r²SCAN run on SrPtAl2 [P21/m, no. 11] finished: B_0 = 65 GPa
PBEsol run on Ta5CoSi2 [P-4m2, no. 115], same cell size and shape as V5CoSi2 finished: B_0 = 525 GPa
PET-MAD-S 1.6 (machine-learned potential) run on Na2AgPS4 [I-4, no. 82] finished: B_0 = 34 GPa
r²SCAN run on PbSi4O9 [C2] finished: B_0 = 150 GPa
PET-MAD-S 1.6 (machine-learned potential) run on Sc3InGa2Al4As10 [C2, no. 5] finished: B_0 = 63 GPa
PET-MAD-S 1.6 (machine-learned potential) run on PdCu5 [P-62m, no. 189] finished: B_0 = 133 GPa
SevenNet-0 (machine-learned potential) run on VFe2 [I4/mmm, no. 139] finished: B_0 = 209 GPa
SevenNet-l3i5 (machine-learned potential) run on Rb2CdPb [Cmcm, no. 63] finished: B_0 = 13 GPa
r²SCAN run on TaW3Ir2 [Cmmm] finished: B_0 = 316 GPa
r²SCAN run on alpha-quartz GeO2 finished: B_0 = 44 GPa; vs experiment: bulk modulus 26.5 GPa (quartz structure, isothermal, fitted pressure derivative 16.8, static compression)
MACE-MPA-0 (machine-learned potential) run on BaScIn2O6 [R-3] finished: B_0 = 82 GPa
HSE06 run on W2Ir3Ru3 [P-3m1] finished: B_0 = 382 GPa
PET-OMat-S (machine-learned potential) run on Nb10Mo [C2/m] finished: B_0 = 176 GPa
PBEsol run on SrPtSn2Ge [I4mm, no. 107] finished: B_0 = 76 GPa
BEEF-vdW run on Zr7Te [Fm-3m] finished: B_0 = 95 GPa
PBEsol run on Sc2NiCu2 [I4/mmm, no. 139] finished: B_0 = 117 GPa
PBEsol run on SiTe3 [P4/mmm, no. 123] finished: B_0 = 58 GPa
r²SCAN run on PuIn2 [Fd-3m, no. 227] finished: B_0 = 62 GPa
PET-OMat-S (machine-learned potential) run on SrY4S5 [R-3m, no. 166] finished: B_0 = 79 GPa
PET-OMAD-S (machine-learned potential) run on Rb2SrCdSb2 [P-4m2] finished: B_0 = 19 GPa
SevenNet-0 (machine-learned potential) run on BaBiPO6 [P312] finished: B_0 = 86 GPa
PET-OMat-S (machine-learned potential) run on ScHf4Tl5 [P4/mmm, no. 123] finished: B_0 = 82 GPa
MACE-MPA-0 (machine-learned potential) run on Nb2Si3C5 [I-4m2, no. 119] finished: B_0 = 184 GPa
PBEsol run on ScPt5Sb [P4/mmm, no. 123] finished: B_0 = 200 GPa